{"formula": "SnGeSi₆C₈", "sg": "Cm, no. 8", "xc": "LAK", "remark": "doubtful: it includes the strain energy of another functional's geometry", "ΔH_mix relative to SnSi₃C₄ (R3m) and GeSi₃C₄ (R3m) [meV/atom]": 2.122}